First-principles data

CsNa$_2$Sb (space group R$\bar{3}$m) / PET-OMat-S (machine-learned potential) / polycrystalline shear modulus in the Voigt-Reuss-Hill approximation: 7.24 GPa / aggregate Young's modulus Y (VRH): 17.40 GPa / elastic constant C$_{11}$: 36.07 GPa / elastic constant C$_{12}$: 9.16 GPa / elastic constant C$_{13}$: 0.81 GPa / elastic constant C$_{33}$: 10.97 GPa
CoRhAg$_{14}$ (space group Cmmm) / PET-OMat-S (machine-learned potential) / polycrystalline shear modulus in the Voigt-Reuss-Hill approximation: 27.74 GPa / aggregate Young's modulus Y (VRH): 75.96 GPa / VRH Poisson's ratio: 0.369 / longitudinal sound speed in the polycrystalline material: 3.639 km s⁻¹ / v$_t$ (polycrystal): 1.656 km s⁻¹ / elastic-constant Debye temperature T$_D$: 215.5 K
Al8P4As3Sb (space group P3m1) / GFN1-xTB (tight binding) / polycrystalline shear modulus in the Voigt-Reuss-Hill approximation: 18.24 GPa / aggregate Young's modulus Y (VRH): 50.27 GPa / elastic constant C$_{11}$: 100.3 GPa / elastic constant C$_{12}$: 67.09 GPa / elastic constant C$_{13}$: 36.99 GPa / elastic constant C$_{33}$: 137.2 GPa
HgBe$_3$S$_3$Te (space group R3m) / PET-OMat-S (machine-learned potential) / polycrystalline shear modulus in the Voigt-Reuss-Hill approximation: 18.36 GPa / aggregate Young's modulus Y (VRH): 48.73 GPa / elastic constant C$_{11}$: 112.4 GPa / elastic constant C$_{12}$: 54.55 GPa / elastic constant C$_{13}$: 10.97 GPa / elastic constant C$_{33}$: 71.12 GPa
B$_2$PAs (space group I$\bar{4}$2d) / PET-MAD-S 1.6 (machine-learned potential) / polycrystalline shear modulus in the Voigt-Reuss-Hill approximation: 137.6 GPa / aggregate Young's modulus Y (VRH): 315.5 GPa / elastic constant C$_{11}$: 290.1 GPa / elastic constant C$_{12}$: 77.23 GPa / elastic constant C$_{13}$: 78.60 GPa / elastic constant C$_{33}$: 289.9 GPa
MgHg4Zn3S8 (space group P3m1) / PET-MAD-S 1.6 (machine-learned potential) / polycrystalline shear modulus in the Voigt-Reuss-Hill approximation: 18.80 GPa / aggregate Young's modulus Y (VRH): 51.16 GPa / elastic constant C$_{11}$: 83.19 GPa / elastic constant C$_{12}$: 49.29 GPa / elastic constant C$_{13}$: 43.84 GPa / elastic constant C$_{33}$: 112.3 GPa
K$_2$TlBr$_3$ (space group Immm) / r2SCAN / polycrystalline shear modulus in the Voigt-Reuss-Hill approximation: 7.86 GPa / aggregate Young's modulus Y (VRH): 20.45 GPa / VRH Poisson's ratio: 0.301 / longitudinal sound speed in the polycrystalline material: 2.643 km s⁻¹ / v$_t$ (polycrystal): 1.409 km s⁻¹
TiFe$_3$Tl$_2$ (space group P4/mmm) / PET-OMat-S (machine-learned potential) / polycrystalline shear modulus in the Voigt-Reuss-Hill approximation: 23.22 GPa / aggregate Young's modulus Y (VRH): 62.65 GPa / elastic constant C$_{11}$: 111.1 GPa / elastic constant C$_{12}$: 76.35 GPa / elastic constant C$_{13}$: 56.40 GPa / elastic constant C$_{33}$: 66.44 GPa